| formula | system | theory | remark | result |
|---|---|---|---|---|
| uncovered (111) face of CoSi₂ with a terminal silicon–cobalt–silicon trilayer | surface Si atom (bonded to H, 3 Co and 3 Si; level with the adsorbate-free surface's top heavy atom) beside reacted GeH4 (split into GeH2 (on Co and Si) and 2 × H (on Si)), coverage 0.91 × 10¹⁴ cm⁻² | RPBE ΔSCF on r2SCAN+rVV10 geometries | its lab check passed, but had no case like this; other products may be lower | Fermi-referenced Si 2p3/2 XPS binding energy calibrated to a single measured peak 99.09 eV; Si 2p3/2 core-level shift with respect to the substrate line -0.41 eV |
| gas-phase ion-pair formation e⁻ + Si(allyl)(OMe)3 → Si(OMe)3⁺ + allyl⁻ + e⁻ | - | r2SCAN-D4//ωB97X-D3(BJ) | not checked against measurements | thermochemical onset at 0 K 8.91 eV |
| reaction SiCl2OCH(CH2N(CH3)2)(CH3)* → SiClOCH(CH2N(CH3)2)(CH3)* + Cl* on Ni/Si-terminated NiSi(010) (axes b < a < c) | - | rev-vdW-DF2 | the surface itself rearranges | dTS(Si-Cl), breaking bond 2.50 Å; magnitude of the TS imaginary frequency with the slab atoms held fixed 147 1/cm; q_Bader(ads) at the TS -0.71 e; change in forward activation energy on including zero-point energy -0.02 eV |
| bare wurtzite ZnO(10-10) | - | r2SCAN+rVV10 | a thin slab's edges, which may be those of its other face | valence band maximum relative to the vacuum level -5.91 eV; conduction band minimum relative to the vacuum level -4.65 eV |